Calculated properties

- lead orthogermanate [Pmc21, no. 26]: MACE-MPA-0 (machine-learned potential) (remark: doubtful: it relaxed to a cell whose proportions differ from the given one's by over 8%) mixing enthalpy with respect to P42/mbc Pb3O4 and P42/mbc Ge3O4 79.28 meV atom⁻¹
- Pb7Ge5O16 [Pm, no. 6]: mBEEF (remark: doubtful: it includes the strain energy of another functional's geometry) mixing enthalpy with respect to P42/mbc Pb3O4 and P42/mbc Ge3O4 154.1 meV atom⁻¹